Compound  System  Method  Remark  Result
amorphous oxide of Ga and Zn in the atomic ratio 5:1  O atom (neighbours Ga at 1.83 Å (which has 4 O), Ga at 1.91 Å (4 O), Zn at 1.99 Å (4 O); 2.49 Å from the defect) at interstitial H (charge -1; as H on metal; nearest metals Ga at 1.6 Å, Ga at 2.3 Å, Ga at 2.8 Å, Ga at 2.9 Å and Zn at 3.0 Å)  DFT-r2SCAN  not checked against measurements; a learned potential made the glass; usually not the lowest form at this charge; without the cell's charged background, about 0.2 eV higher per unit of positive charge; with the core hole its sign may differ  initial-state O 1s binding-energy shift (relative to its element's mean in the defect-free film) -0.25 eV; initial-state O 1s binding-energy shift (relative to the same atom without the defect) -0.83 eV
amorphous oxide of In and Ga in the atomic ratio 1:5  O atom (bonded to 1 In and 2 Ga; 1.66 Å from the defect) at an O vacancy (charge +2; the missing O was bonded to 3 Ga; nearest metals Ga at 1.4 Å, Ga at 2.2 Å, Ga at 2.4 Å, Ga at 3.4 Å and Ga at 3.5 Å)  DFT-r2SCAN  not checked against measurements; a learned potential made the glass; the structure isn't a minimum in HSE06; includes a lasting rearrangement of the glass; without the cell's charged background, about 0.2 eV higher per unit of positive charge; with the core hole its sign may differ  initial-state O 1s binding-energy shift (relative to its element's mean in the defect-free film) 0.29 eV; initial-state O 1s binding-energy shift (relative to the same atom without the defect) 0.82 eV
amorphous 10:1:1 indium-gallium-zinc oxide  O atom (bonded to 3 In; 3.27 Å from the defect) at interstitial H (charge -1; as H on metal; nearest metals Ga at 1.6 Å, In at 2.9 Å, In at 3.1 Å, Zn at 3.2 Å and In at 3.3 Å)  DFT-r2SCAN  not checked against measurements; a learned potential made the glass; the structure isn't a minimum in HSE06; usually not the lowest form at this charge; without the cell's charged background, about 0.2 eV higher per unit of positive charge; with the core hole its sign may differ  initial-state O 1s binding-energy shift (relative to its element's mean in the defect-free film) 0.04 eV; initial-state O 1s binding-energy shift (relative to the same atom without the defect) -0.06 eV
amorphous In-Ga-Zn oxide (In:Ga:Zn = 1:2:1)  O atom (bonded to 2 In, 1 Ga and 1 Zn; to 2 In and 1 Ga without the defect; 3.29 Å from the defect) at interstitial H (charge -1; as a hydroxyl; nearest metals Ga at 2.3 Å, Ga at 2.4 Å, In at 2.5 Å, Ga at 2.6 Å and In at 2.9 Å)  DFT-r2SCAN  not checked against measurements; a learned potential made the glass; metals trap two of the electrons, and in HSE06 such forms are almost never as stable as charge +1; includes a lasting rearrangement of the glass; without the cell's charged background, about 0.2 eV higher per unit of positive charge; with the core hole its sign may differ  initial-state O 1s binding-energy shift (relative to its element's mean in the defect-free film) 0.21 eV; initial-state O 1s binding-energy shift (relative to the same atom without the defect) -0.29 eV
amorphous oxide of Ga and Zn in the atomic ratio 2:1  O atom (bonded to 1 Ga and 3 Zn; 3.06 Å from the defect) at interstitial H (charge -1; as H on metal; nearest metals Zn at 1.7 Å, Ga at 1.7 Å, Ga at 2.8 Å, Ga at 3.0 Å and Ga at 3.4 Å)  DFT-r2SCAN  not checked against measurements; a learned potential made the glass; usually not the lowest form at this charge; without the cell's charged background, about 0.2 eV higher per unit of positive charge; with the core hole its sign may differ  initial-state O 1s binding-energy shift (relative to its element's mean in the defect-free film) 1.08 eV; initial-state O 1s binding-energy shift (relative to the same atom without the defect) 0.07 eV
amorphous In-Ga-Zn oxide (In:Ga:Zn = 3:2:1)  O atom (bonded to 1 In, 1 Ga and 1 Zn; 2.72 Å from the defect) at an O vacancy (charge 0; the missing O was bonded to 1 In, 2 Ga and 1 Zn; nearest metals In at 1.6 Å, Ga at 1.6 Å, Ga at 2.7 Å, Zn at 3.1 Å and Ga at 3.2 Å)  DFT-r2SCAN  not checked against measurements; a learned potential made the glass; the structure isn't a minimum in HSE06; with the core hole its sign may differ  initial-state O 1s binding-energy shift (relative to its element's mean in the defect-free film) -0.37 eV; initial-state O 1s binding-energy shift (relative to the same atom without the defect) 0.00 eV
amorphous 1:1:4 indium-gallium-zinc oxide  O atom (bonded to 2 In and 2 Zn; 2.54 Å from the defect) at an O vacancy (charge +2; the missing O was bonded to 2 In and 2 Zn; nearest metals Zn at 2.2 Å, Zn at 2.2 Å, Ga at 2.7 Å, In at 2.8 Å and In at 2.9 Å)  DFT-r2SCAN  not checked against measurements; a learned potential made the glass; without the cell's charged background, about 0.2 eV higher per unit of positive charge; with the core hole its sign may differ  initial-state O 1s binding-energy shift (relative to its element's mean in the defect-free film) -0.35 eV; initial-state O 1s binding-energy shift (relative to the same atom without the defect) 0.30 eV
amorphous oxide of In and Zn in the atomic ratio 1:2  O atom (neighbours Zn at 1.98 Å (which has 4 O), Zn at 2.04 Å (4 O), Zn at 2.06 Å (4 O), In at 2.17 Å (6 O)), quenched sample no. 7, free of defects  DFT-r2SCAN  not checked against measurements; a learned potential made the glass  initial-state O 1s binding-energy shift (relative to its element's mean in the defect-free film) 0.16 eV
amorphous oxide of In and Ga in the atomic ratio 1:2  O atom (bonded to 1 In and 3 Ga; to 3 Ga without the defect; 2.42 Å from the defect) at an O vacancy holding one H (charge +1; as H on metal; the missing O was bonded to 1 In and 2 Ga; nearest metals Ga at 1.8 Å, Ga at 1.9 Å, In at 2.1 Å, Ga at 3.0 Å and Ga at 3.3 Å)  DFT-r2SCAN  not checked against measurements; a learned potential made the glass; without the cell's charged background, about 0.2 eV higher per unit of positive charge; with the core hole its sign may differ  initial-state O 1s binding-energy shift (relative to its element's mean in the defect-free film) 1.56 eV; initial-state O 1s binding-energy shift (relative to the same atom without the defect) 0.81 eV
amorphous 2:3:1 indium-gallium-zinc oxide  O atom (bonded to 2 Ga and 1 Zn; 3.32 Å from the defect) at an O vacancy with one H 2.0 Å away (charge -1; as H on metal; the missing O was bonded to 1 In and 2 Ga; the metals nearest to the vacant site are In at 1.5 Å, Ga at 2.0 Å, Ga at 2.6 Å, Zn at 3.3 Å and Ga at 3.4 Å)  DFT-r2SCAN  not checked against measurements; a learned potential made the glass; it may ionize in a larger cell; metals trap two of the electrons, and in HSE06 such forms are almost never as stable as charge +1; without the cell's charged background, about 0.2 eV higher per unit of positive charge; with the core hole its sign may differ  initial-state O 1s binding-energy shift (relative to its element's mean in the defect-free film) -0.36 eV; initial-state O 1s binding-energy shift (relative to the same atom without the defect) -0.01 eV
amorphous InGaZnO4  O atom (neighbours Ga at 1.84 Å (which has 4 O), In at 2.12 Å (5 O), In at 2.16 Å (5 O); 3.27 Å from the defect) at an O vacancy with one H 3.4 Å away (charge -1; as H on metal; the missing O was bonded to 3 In and 1 Ga; the metals nearest to the vacant site are Ga at 1.5 Å, Zn at 1.9 Å, Ga at 2.2 Å, Zn at 3.2 Å and Ga at 3.3 Å)  DFT-r2SCAN  not checked against measurements; a learned potential made the glass; metals trap two of the electrons, and in HSE06 such forms are almost never as stable as charge +1; without the cell's charged background, about 0.2 eV higher per unit of positive charge; with the core hole its sign may differ  initial-state O 1s binding-energy shift (relative to its element's mean in the defect-free film) -0.01 eV; initial-state O 1s binding-energy shift (relative to the same atom without the defect) -0.47 eV
amorphous oxide of Ga and Zn in the atomic ratio 1:2  O atom (bonded to 1 Ga and 2 Zn; 2.35 Å from the defect) at interstitial H (charge +1; as a hydroxyl; nearest metals Ga at 2.5 Å, Zn at 2.6 Å, Zn at 2.7 Å, Ga at 2.8 Å and Zn at 3.0 Å)  DFT-r2SCAN  not checked against measurements; a learned potential made the glass; includes a lasting rearrangement of the glass; without the cell's charged background, about 0.2 eV higher per unit of positive charge; with the core hole its sign may differ  initial-state O 1s binding-energy shift (relative to its element's mean in the defect-free film) -0.22 eV; initial-state O 1s binding-energy shift (relative to the same atom without the defect) 0.10 eV